zinc oxide (ZnO), Sb replacing Zn (Sb_Zn), net spin 1 μB at charge +2 and 0 μB at charge +1 by r2SCAN + one-dimensional multiphonon theory with HSE06 coupling (remark: one charge is never the lowest (negative U); near or past the s-wave limit, so it only shows fast capture; such values missed their lab check badly, and real capture can be far faster) → direct NMP electron capture cross section, 300 K, charge state +2 5.6e-12 cm²
adsorbed CH2CHCHCH2 on the (100) surface of iridium, 1.19 nm² cell by RPBE//rev-vdW-DF2 → average adsorption energy per adsorbate at a coverage of 0.8 nm⁻² (negative if bound) -1.73 eV, average adsorption energy per adsorbate at a coverage of 1.7 nm⁻² (negative if bound) -1.69 eV, average adsorption energy per adsorbate at a coverage of 2.5 nm⁻² (negative if bound) -1.46 eV, average adsorption energy per adsorbate at a coverage of 3.4 nm⁻² (negative if bound) -1.31 eV
O/InP(110) with 16.3 O atoms nm⁻² adsorbed on the originally clean surface, reaction 1/2 O2(g) → O(surface), 1.47 nm² cell by HSE06//r2SCAN+rVV10 (remark: r2SCAN+rVV10 missed its lab check on metals; a rebuilt layer, which a real surface needn't reach) → mean ΔE_rxn from zero up to this coverage -2.94 eV, mean reaction energy between 12.2 nm⁻² and this coverage -2.90 eV
amorphous indium-gallium oxide (1:5 In:Ga), In atom (bonded to 6 O; 3.79 Å from the defect) at an O vacancy holding two H (charge 0; as two H on metals; the missing O was bonded to 1 In and 2 Ga; nearest metals Ga at 1.6 Å, Ga at 2.1 Å, In at 2.4 Å, Ga at 3.2 Å and Ga at 3.6 Å) by HSE06 on r2SCAN geometries (remark: such values missed their lab check, which had only other elements; a learned potential made the glass) → nuclear quadrupole interaction constant C_Q(¹¹⁵In) -220 MHz
amorphous phase of Ta2O5, reaction Ta-O + HBr → Ta-Br + H-O of one molecule with one Ta-O bond, at one 1.93 Å bond picked as typical, with the attacked Ta bonded to 5 O, and the leaving O to 2 Ta at an angle of 135° to the bond by rev-vdW-DF2 on r2SCAN+rVV10 geometries (remark: the same calculation in r2SCAN+rVV10 missed its lab check on reaction energies; a learned potential made the glass; other bonds change too; the search is unsure in glasses with a metal; the molecule falls apart with next to no barrier; the attacked bond doesn't fully break; includes a lasting rearrangement of the glass) → energy change on reaction, starting from the free gas and the gas-free glass (negative when favoured) 1.75 eV
H adsorbed on clean Mo(100), coverage 7.6 nm⁻², reaction 1/2 H2(g) → H(surface), 0.79 nm² cell by RPBE//r2SCAN+rVV10 (remark: r2SCAN+rVV10 missed its lab check; r2SCAN+rVV10's magnetism here may be an artefact) → mean ΔE_rxn from zero up to this coverage -0.52 eV, mean reaction energy between 5.1 nm⁻² and this coverage -0.47 eV
CH2C(CH)CH2 on Al/Cu-terminated η2-CuAl(001) (axis setting b < c < a) by RPBE//rev-vdW-DF2 (remark: the same calculation in rev-vdW-DF2 missed its lab check) → reaction energy of formation from gaseous CH4 and gaseous H2 4.68 eV
substrate-free Hf0.5Zr0.5O2 film with a thickness of 3 cation layers, cut parallel to the (001) plane of the polar Pca21 crystal, polar axis c, Hf and Zr in alternate planes, 1×2 cell, with 1 × (O²⁻ added on the positive face and O²⁻ taken off on the negative face) per 53 Å² cell by HSE06 on r2SCAN+rVV10 geometries (remark: not checked against measurements; it may have no barrier to the lower form; only metastable; the k-mesh can miss a band edge) → depth of the bulk conduction band minimum below the vacuum level of the positive polar face 3.59 eV, electron affinity from the bulk CBM at the negative polar surface 2.76 eV